Simulation summary

RPBE on r2SCAN geometries gives a single W vacancy in amorphous Ru₄₆W₂₈N₂₆ (site average) (remark: not checked against measurements; a learned potential made the glass; only 2 sites gave a value; sites were chosen for an easy hop of the host's atom) an activation barrier for an adjacent W atom to fill the vacancy of 1.31 eV.